* K2AgI4 [P21/m]: r2SCAN+rVV10 ΔE$_f$ -1.0 eV per atom
* Zr$_2$SnN [P6$_3$/mmc, No. 194], 119Sn Mössbauer spectrum: r2SCAN meta-GGA isomer shift (IS) at the Sn site relative to CaSnO$_3$ or SnO$_2$ 2.01 mm/s, quadrupole splitting ΔE$_Q$ of Sn 2.26 mm/s, V$_{zz}$(Sn) -27.3 ×10²¹ V/m², quadrupole asymmetry parameter for tin 0.00
* Y2Au2Zn3 [C2/m]: r2SCAN meta-GGA rigidity modulus 33.7 GPa, elastic modulus 90.5 GPa, negative ratio of transverse to axial strain 0.34, ρ$_{calc}$ 9.32 g/cc, bulk modulus (K) 94.0 GPa, elastic anisotropy index Aᵁ 0.66
* Y$_6$ZrO$_{12}$ [R$\bar{3}$, No. 148]: r2SCAN meta-GGA incompressibility 159 GPa
* ScZr2P2 [P4/mbm]: r2SCAN meta-GGA (remark: metallic, and in good metals electrons carry most of the heat) B/G 1.43, longitudinal sound velocity 6.89 km s⁻¹, transverse elastic wave velocity v$_t$ 4.14 km s⁻¹, average sound velocity 4.58 km s⁻¹, Θ$_D$ 521 K, minimum lattice thermal conductivity κ$_{min}$ 1.2 W/(m·K)
* Pb2YInS5 [Cmc21]: r2SCAN+rVV10 minimum In–S interatomic distance 2.40 angstrom, minimum Y–S interatomic distance 2.69 angstrom, minimum Pb–S interatomic distance 2.84 angstrom
* Ca2CoVO6 [P21/m]: r2SCAN+U volume 11 A^3/atom
* LaYAsSe [R3m]: r2SCAN+rVV10 rigidity modulus 46.5 GPa, elastic modulus 117 GPa, negative ratio of transverse to axial strain 0.25, ρ$_{calc}$ 6.01 g/cc, bulk modulus (K) 78.3 GPa, elastic anisotropy index Aᵁ 1.3
* CaCN2 [P21/c]: r2SCAN meta-GGA average QTAIM charge of Ca 1.60 e, average QTAIM charge of C 1.71 e, average QTAIM charge of N -1.66 e
* YPd2Ga [P63/mmc]: r2SCAN meta-GGA average QTAIM charge of Y 1.77 e, average QTAIM charge of Pd -0.99 e, average QTAIM charge of Ga 0.21 e
* Ag$_2$GeTeO$_6$ [R3, No. 146]: r2SCAN meta-GGA silver 4d occupation number per atom 9.9, VBM-referenced center of mass of the occupied Ag 4d partial DOS -1.49 eV, germanium 4s occupation number per atom 0.6, VBM-referenced center of mass of the occupied Ge 4s partial DOS -8.54 eV, germanium 4p occupation number per atom 0.9, VBM-referenced center of mass of the occupied Ge 4p partial DOS -5.54 eV
* Mg6RhAu5 [Cmmm]: r2SCAN meta-GGA incompressibility 97 GPa